Task: estimate the r²SCAN result for Ba2O4Ta (I4/mmm).
Answer: total magnetic moment per atom 0.00 Bohr magnetons per atom

Q: What does G0W0@r²SCAN give for AlOF (Pnma)?
A: The calculated minimum direct band gap (G0W0+SOC) is 9.88 eV and the calculated difference between the direct and fundamental band gaps (G0W0+SOC) is 0.32 eV.

Task: estimate the r²SCAN+rVV10 result for I4/mmm TiAl3(112) on Fm-3m Ni(100), fit 3.
Answer: work of separation 4.46 J/m², shortest distance across the interface 2.28 Å and work function difference (TiAl3 minus Ni) -0.854 eV

Q: What does r²SCAN+rVV10 give for the nickel monosilicide (001)/manganese bismuth (10-10) interface?
A: The work of separation is 1.77 J/m², the shortest distance across the interface is 2.50 Å and the work function difference (NiSi minus MnBi) is 0.166 eV.

Task: estimate the r²SCAN+rVV10 result for the lead selenide (100)/LaCuO2(01-12) interface.
Answer: work of separation 0.577 J/m², shortest distance across the interface 2.39 Å and interface dipole (ID) 0.538 eV

Task: estimate the r²SCAN+rVV10 result for the tribarium silicate (110)/zinc oxide (11-20) interface.
Answer: work of separation 1.57 J/m², shortest distance across the interface 1.91 Å and interface dipole (ID) -2.08 eV

Task: estimate the r²SCAN+rVV10 result for the hafnium(0001)/hexagonal gallium nitride (11-20) interface, coincidence cell 4.
Answer: shortest distance across the interface 2.21 Å and interface dipole (ID) 0.688 eV

Task: estimate the r²SCAN+rVV10 with HSE06 band edges result for F-43m CdS(110) on P63/mmc MoSe2(0001).
Answer: VBM of CdS relative to MoSe2 -1.05 eV and CBM of CdS relative to MoSe2 -0.344 eV